Calculated properties

crystal & symmetry & case & functional & remark & transition level above valence band (+2/+1) [eV] & transition level below conduction band (+2/+1) [eV] & transition level above valence band (+1/0) [eV] & transition level below conduction band (+1/0) [eV] \\
\hline
1T-ZrSe2 & P-3m1 & Se vacancy & r²SCAN+rVV10 with HSE06 band edges & further charges may be stable & 0.93 & 0.03 & 0.96 & 0.01 \\